{"formula": "monoclinic WLiBr6", "sg": "C2/m, no. 12", "xc": "r2SCAN+U+rVV10", "average Bader volume per Li atom [Å3]": 3.9, "average Bader volume per W atom [Å3]": 13.2, "average Bader volume per Br atom [Å3]": 34.8}
{"formula": "rhombohedral Ir4Zr2MgY", "sg": "R-3m, no. 166", "xc": "r2SCAN", "bare intraband plasma frequency ħω_p [eV]": 4.57, "lowest bulk plasmon energy [eV]": 13.42, "−Re(ε)/Im(ε) at a wavelength of 633 nm": 0.12, "percentage of solar radiation absorbed by an opaque slab [%]": 43, "T_vis of a 10 nm film [%]": 35, "spectral width of the indefinite-permittivity range [eV]": 0.00}
{"formula": "monoclinic CaOBr2", "sg": "Cm, no. 8", "xc": "r2SCAN with spin–orbit coupling", "spin-orbit-induced spin splitting in the valence band [meV]": 0.00, "valence-band spin-splitting coefficient α [eV Å]": 0.09, "conduction-band spin splitting [meV]": 0.00, "conduction-band spin-splitting coefficient α [eV Å]": 0.07}
{"formula": "trigonal YPbCsBr6", "sg": "P312, no. 149", "xc": "r2SCAN+rVV10", "average partial charge on cesium by Bader partitioning [e]": 0.87, "average partial charge on lead by Bader partitioning [e]": 1.22, "average partial charge on yttrium by Bader partitioning [e]": 2.10, "average partial charge on bromine by Bader partitioning [e]": -0.70}
{"formula": "cubic aluminum trifluoride (AlF3)", "sg": "Im-3, no. 204", "xc": "r2SCAN shifted to the HSE06 gap", "n(0)": 1.36, "high-frequency dielectric constant": 1.85, "real part of the complex refractive index at 589 nm": 1.36, "ν_d": 160, "direct absorption onset at α = 1 μm⁻¹ [eV]": 11.00, "computed energy difference ΔE (absorption onset minus band gap) [eV]": 0.59, "expt.": "AlF3 (R-3c): refractive index 1.38 (at 589 nm)"}
{"formula": "tetragonal Al3Pt2Rh", "sg": "P4/mmm, no. 123", "xc": "r2SCAN", "PDOS(E_F) of rhodium 4d orbitals per eV per atom of Rh": 0.38, "PDOS(E_F) of platinum 5d orbitals per eV per atom of Pt": 0.33, "PDOS(E_F) of aluminum 3p orbitals per eV per atom of Al": 0.21}
{"formula": "tetragonal HfKCs2OF5", "sg": "I4mm, no. 107", "xc": "r2SCAN", "in-plane electron effective mass m*_ab [mₑ]": 0.53, "m_e*[001] [mₑ]": 0.43}
{"formula": "trigonal GaGeSe3", "sg": "P-31m, no. 162", "xc": "r2SCAN+rVV10", "m_e* [mₑ]": 0.13}
{"formula": "tetragonal Mo4WTa3", "sg": "P4/mmm, no. 123", "xc": "r2SCAN", "spectral width of the indefinite-permittivity range [eV]": 0.00, "mean interband ε″ (800–2500 nm)": 31}
{"formula": "Co2Te5", "sg": "C2/c", "xc": "r2SCAN", "magnetic moment per atom [Bohr magnetons per atom]": 0.14}
{"formula": "tetragonal GaFe4Ti3", "sg": "P4/mmm, no. 123", "xc": "r2SCAN", "formation energy [eV atom⁻¹]": -0.17}
{"formula": "hexagonal Ga3RhNi2Hf3", "sg": "P-62m, no. 189", "xc": "r2SCAN", "mean interband ε″ (800–2500 nm)": 23}
{"formula": "Mg4Ir2InGe", "sg": "P-6m2", "xc": "r2SCAN", "bulk resistivity times mean free path along the axis where the product is largest [×10⁻¹⁶ Ω m²]": 20.0}
{"formula": "monoclinic KCaC2O6", "sg": "C2/c, no. 15", "xc": "HSE06", "computed bandgap [eV]": 0.00}
{"formula": "monoclinic V3SbP4O16", "sg": "Pm, no. 6", "xc": "r2SCAN+U", "nearest-neighbour P–O distance [Å]": 1.50, "nearest-neighbour V–O distance [Å]": 1.92, "nearest-neighbour Sb–O distance [Å]": 2.07}
{"formula": "monoclinic InPd2F8", "sg": "C2/m, no. 12", "xc": "HSE06", "magnitude of the largest Pd magnetic moment within atomic spheres [μ_B]": 0.31}
{"formula": "orthorhombic Np3CeO8", "sg": "Cmmm, no. 65", "xc": "r2SCAN", "N_v at 300 K [cm^-3]": 2e+20, "energy separation to the next valence band of the same spin [eV]": 0.02, "energy separation between the spin-up and spin-down valence-band maxima [eV]": 2.11}
{"formula": "BiSnF5", "sg": "Cm", "case": "119Sn Mössbauer spectrum", "xc": "r2SCAN", "isomer shift (IS) at the Sn site relative to CaSnO3 or SnO2 [mm/s]": 3.89, "quadrupole splitting (QS) at the Sn site [mm/s]": 0.76, "tin electric field gradient (V_zz) [×10²¹ V/m²]": -9.13, "EFG asymmetry (Sn)": 0.16}
{"formula": "orthorhombic Fe5MoHf6", "sg": "Cmmm, no. 65", "xc": "r2SCAN", "Fermi-level density of states g(E_F) in the presence of SOC [per eV per atom]": 0.61}
{"formula": "orthorhombic NpY2O6", "sg": "Immm, no. 71", "xc": "r2SCAN+U", "average partial charge on yttrium by Bader partitioning [e]": 2.27, "average partial charge on neptunium by Bader partitioning [e]": 2.85, "average partial charge on oxygen by Bader partitioning [e]": -1.23}
{"formula": "tetragonal Rh4ScLa2As3", "sg": "P-4m2, no. 115", "xc": "r2SCAN", "average Bader volume per La atom [Å3]": 20.8, "average Bader volume per Sc atom [Å3]": 11.1, "average Bader volume per Rh atom [Å3]": 19.8, "average Bader volume per As atom [Å3]": 19.2}
{"formula": "monoclinic Np2Fr2O7", "sg": "C2/m, no. 12", "xc": "r2SCAN", "magnetic moment per atom [Bohr magnetons per atom]": 0.00}
{"formula": "monoclinic MgBiAgTe3", "sg": "P21/m, no. 11", "xc": "r2SCAN+rVV10", "average partial charge on silver by Bader partitioning [e]": 0.08, "average partial charge on bismuth by Bader partitioning [e]": 0.82, "average partial charge on magnesium by Bader partitioning [e]": 1.61, "average partial charge on tellurium by Bader partitioning [e]": -0.84}
{"formula": "tetragonal Rh4ZrMg2Ge", "sg": "P4/mmm, no. 123", "xc": "r2SCAN", "Re(ε) at 633 nm": 7.4, "imaginary permittivity ε″ at 633 nm": 24}